formula  symmetry  case  theory  remark  result
Ga2Te2Se  Cc  -  PET-OMat-S+D3(BJ) (machine-learned potential)  -  E_form -0.37 eV per atom
CaMnC2O6  R-3  La substituting for Ca, 1 in 4  hybrid DFT (HSE06)  doubtful: it includes the strain energy of another functional's geometry  substitution energy E_sub 2.21 eV
indium selenide (In2Se5)  No. 87  -  DFT (PBEsol)  -  mh* (harmonic average over directions) 0.510 mₑ; GH 16.55 GPa; modulus of elasticity (Hill average) 40.25 GPa; stiffness matrix element C11 49.70 GPa; stiffness matrix element C12 -0.30 GPa
AcHBrI  No. 160  -  rev-vdW-DF2  -  computed largest eigenvalue gap in the neighborhood of the Fermi level 3.641 eV; computed HOMO-LUMO energy gap ΔEHL 3.641 eV
intermetallic TaCo4Al3  No. 139  Zn atom occupying an Al lattice site (site 2 of 2), 1 out of 12  DFT (r2SCAN)  -  cell length a 4.108 Å; lattice parameter c 11.57 Å; mean dopant–neighbour distance over the 8 closest atoms 2.510 Å; volume change per atom 0.016 %
iron silicide (Fe11Si)  No. 12  -  optPBE-vdW  -  average DOS within approximately ±0.4 eV of the Fermi level 0.943 states/eV per atom; spin polarisation of the electronic states near the Fermi level 7.08 %; largest local spin magnetic moment μ_spin 2.370 μ_B
Ti2WB2  P4/mbm  (100) surface, 9.0 Å film  DFT (PBEsol)  -  WF 3.92 eV
ScInGaAlN4  No. 6  -  DFT (PBEsol)  -  average volume per atom 12.8 Å³/atom